{"compound": "orthorhombic Mn₄NbTi₃", "space_group": "#47", "method": "MACE-MPA-0 (machine-learned potential)", "formation energy [eV/atom]": -0.28}
{"compound": "orthorhombic CuCoTi", "space_group": "#63", "method": "vdW-DF-cx", "density of states within about 0.2 eV of the Fermi energy [states/eV per atom]": 0.425}